Crystal; Symmetry; System; Functional; Remark; Result; observed
TlAlAs2; P-4m2; face: (0 0 1); r2SCAN+rVV10; -; "average surface energy γ_avg of the Wulff particle 0.70 J/m²; Wulff area fraction of the main facet family 32 %; Wulff shape flatness 1.08; elongation of the Wulff polyhedron 1; degree of sphericity of the equilibrium crystal habit 0.95; 5 nm particle formation energy -0.090 eV atom⁻¹"; -
K2Na2Bi2Si2O7(CO3)2; C2; -; r2SCANh; -; computed E_gap 4.61 eV; -
Ni3Mn3V4O16; R32; (11-20) surface; r2SCAN+U; -; surface energy per unit area 1.04 J/m²; -
CrZr2VN4; P63/mmc; -; r²SCAN; -; net magnetization 0.13 μB per atom; -
T′-Pr2CuO4; -; -; r2SCAN+U+rVV10; -; "crystal density 6.98 g cm⁻³; E_compound − E_competing phases -15 meV atom⁻¹"; -
Ta4CN3; P63/mmc; (10-10) surface; r²SCAN; -; work function Φ 4.86 eV; -
BaAl3O(BO3)3; P2_13; -; r²SCAN; -; net magnetization 0.00 μB per atom; -
Ca5Sn2Te8; Immm; -; r²SCAN; -; bulk modulus B0 33 GPa; -
TaMoSe; P4/nmm; (001) face; r2SCAN+rVV10; -; surface energy per unit area 0.27 J/m²; -
Mg6Ni13Rh3Si7; R3m; (01-15) face, NM calculation; r²SCAN; -; surface energy per unit area 1.97 J/m²; -
Hf2Sn3O10; Cmmm; -; HSE06; -; "computed smallest direct band-gap energy Eg,dir 3.35 eV; computed band-gap energy (incl. SOC) 3.35 eV; crystal density 7.89 g cm⁻³; E_compound − E_competing phases 16 meV atom⁻¹"; -
MgS; P4mm; NM calculation; r²SCAN; -; "crystal density 2.58 g cm⁻³; energy of cohesion 3.97 eV atom⁻¹"; MgS (Fm-3m): density = 2.68 g/cm³ (pycnometry), cohesive energy = 185 kcal/mol, or 4.01 eV per atom (298 K)
Hf2CN; R-3m; -; r²SCAN; -; bulk modulus B0 264 GPa; -
Cd2SiO4; Fddd; neutral O vacancy; r²SCAN; -; change in net magnetic moment per vacancy 0.00 μB; -
YSc12Zr6Pt45; R3m; -; r²SCAN; -; "crystal density 15.78 g cm⁻³; E_compound − E_competing phases 50 meV atom⁻¹; energy of cohesion 6.46 eV atom⁻¹; DOS(EF) 0.19 per eV per atom"; -
Ni6Ag3Cd2In13; P-3m1; -; r²SCAN; -; "crystal density 8.44 g cm⁻³; E_compound − E_competing phases 32 meV atom⁻¹; energy of cohesion 3.04 eV atom⁻¹; DOS(EF) 0.38 per eV per atom"; -
La15TcO16Se4S8; Pmm2; -; r²SCAN; -; "crystal density 5.57 g cm⁻³; E_compound − E_competing phases 67 meV atom⁻¹; energy of cohesion 6.26 eV atom⁻¹"; -
Ti3AgAu2Al3; Cmcm; -; r²SCAN; the magnetic order is undecided; net magnetization 0.00 μB per atom; -
Ac3AlO6; Cmc21; interstitial H; r2SCAN, against HSE06's band edges; -; "donor ionization energy ΔED from the conduction band edge 1.50 eV; acceptor CTL w.r.t. VBM 3.66 eV; deepest defect energy level (above the VBM or below the CBM, whichever is closer) 1.50 eV; formation energy of H_i⁺ at the VBM relative to H2 gas -2.21 eV"; -
Cs7O2Te; I4/mmm; -; r2SCAN+rVV10; -; net magnetization 0.00 μB per atom; -
TiPt5Cu4; Cmmm; -; r²SCAN; -; bulk modulus B0 215 GPa; -
LiCaMg4Cr4Si5O20(AsO4); C2; -; r2SCAN+U; -; net magnetization 0.00 μB per atom; -
MgZrBi; P4/nmm; -; r2SCAN+rVV10; -; computed E_gap 0.00 eV; -
NaMn7Ir6As; P4/nmm; -; r²SCAN; -; ΔHf -0.50 eV atom⁻¹; -